Computed values

## trigonal Na₃Bi(101̄0) surface (P3̄c1), 13.5-Å-thick slab
HSE06 results
electron affinity χ: 3.44 eV

## tetragonal BaAlSiF(100) surface (P4/nmm), 4.2-Å-thick slab
r2SCAN results
electron affinity χ: 3.06 eV

## tetragonal In₂SnS(110) surface (I4̄2d), 6.6-Å-thick slab
HSE06 results
electron affinity χ: 3.94 eV

## tetragonal FrK₂NbO₄(100) surface (I4̄2m), 6.5-Å-thick slab
HISS results
electron affinity χ: 1.49 eV

## monoclinic RbSb₂(110) surface (C2/m), 8.0-Å-thick slab
HSE06 results
electron affinity χ: 2.36 eV

## monoclinic MgCd₄SeTe₄(010) surface (Cm), 9.1-Å-thick slab
HSE06 results
electron affinity χ: 3.62 eV

## rhombohedral Al₅P₂As₂Sb(112̄0) surface (R3m), 6.0-Å-thick slab
TASK results
electron affinity χ: 4.72 eV

## monoclinic AgMnO₂(010) surface (C2/m), 8.6-Å-thick slab
TM results
remark: not the ground state
electron affinity χ: 3.70 eV

## TiS2 (C2/m), sheet, 4 layers
r2SCAN results
electron affinity χ: 5.90 eV

## monoclinic Sr₂HfBiO₆(010) surface (P2₁/c), 11.9-Å-thick slab
PBEsol results
electron affinity χ: 4.07 eV

## tetragonal AcZnAsO(100) surface (P4/nmm), 6.2-Å-thick slab
HSEsol results
electron affinity χ: 2.65 eV

## Sr2GdO4 (Pbam), (010) surface, 10.0 Å film
HSE06 results
remark: doubtful
electron affinity χ: 3.95 eV

## orthorhombic CsOsNO₃(010) surface (Pnma), 7.3-Å-thick slab
HSE06 results
electron affinity χ: 3.38 eV

## AgZn2BO4 (I-42m), (100) surface, 11.8 Å film
LDA results
electron affinity χ: 6.11 eV

## orthorhombic Sr₂OTe(010) surface (Cmcm), 14.6-Å-thick slab
HSE06 results
electron affinity χ: 1.36 eV

## monoclinic CuZnGaSe₃(010) surface (Cm), 4.0-Å-thick slab
HSE06 results
electron affinity χ: 3.21 eV